First-principles data

Q: What does GGA-PBEsol give for a RuPS(001) slab (P2_1/c) (5.4 Å thick film)?
A: The specific surface energy is 1.1 J m⁻².

Task: estimate the r2SCAN+SOC result for a PtAg(10-10) slab (P-3m1) (9.6 Å thick film) (remark: doubtful: it includes the strain energy of another functional's geometry).
Answer: specific surface energy 1.3 J m⁻²

Task: estimate the SG4 result for a CaMg3Cu3(0001) slab (P6_3/m) (4.2 Å thick film) (remark: doubtful: it includes the strain energy of another functional's geometry).
Answer: specific surface energy 0.9 J m⁻²

Q: What does HISS give for a dicobalt boride(100) slab (I4/mcm) (4.9 Å thick film) (remark: doubtful: it includes the strain energy of another functional's geometry)?
A: The specific surface energy is 1.9 J m⁻².

Q: What does PET-OMat-S (machine-learned potential) give for an AlSnS2(100) slab (I4/mcm) (15.6 Å thick film)?
A: The specific surface energy is 0.1 J m⁻².

Task: estimate the HSE result for a Mg2YPd4Al(10-10) slab (R-3m) (6.5 Å thick film) (remark: doubtful: it includes the strain energy of another functional's geometry).
Answer: specific surface energy 1.3 J m⁻²

Task: estimate the HSE12s result for the (010) surface of Al5P2As2Sb (Cm) (8.0 Å film) (remark: doubtful: it includes the strain energy of another functional's geometry).
Answer: specific surface energy 0.8 J m⁻²

Q: What does HSE give for a K2LaReN4(100) slab (I-4) (15.2 Å thick film)?
A: The specific surface energy is 0.3 J m⁻².

Q: What does PET-OMat-S (machine-learned potential) give for a LaPdBi2(101) slab (P4/nmm) (8.4 Å thick film)?
A: The specific surface energy is 0.5 J m⁻².

Task: estimate the PET-MAD-S 1.6 (machine-learned potential) result for the (100) surface of Mg2Sn5 (P4/mbm) (5.2 Å film).
Answer: specific surface energy 0.5 J m⁻²

Q: What does PET-OMat-S (machine-learned potential) give for a TiV5(100) slab (Cmmm) (10.8 Å thick film)?
A: The specific surface energy is 2.1 J m⁻².

Q: What does Vashishta (force field) give for the (110) surface of zinc-blende InP (F-43m) (14.5 Å film)?
A: The specific surface energy is 0.6 J m⁻².
As measured, it has a surface energy of 0.86 J/m² ((110) face, fracture surface energy).

Task: estimate the HSE result for the (001) surface of W4AlSe8 (F-43m) (15.2 Å film) (remark: doubtful: it includes the strain energy of another functional's geometry).
Answer: specific surface energy 0.3 J m⁻²

Task: estimate the LDA result for a CsHS2O7(001) slab (P-1) (8.6 Å thick film) (remark: doubtful: it includes the strain energy of another functional's geometry).
Answer: specific surface energy 0.2 J m⁻²

Q: What does MACE-MPA-0 (machine-learned potential) give for the (010) surface of InGa2Al2P5 (Cm) (3.9 Å film)?
A: The specific surface energy is 0.6 J m⁻².

Task: estimate the HSE result for the (010) surface of CoSn4 (Ccce) (23.0 Å film) (remark: doubtful: it includes the strain energy of another functional's geometry).
Answer: specific surface energy 0.6 J m⁻²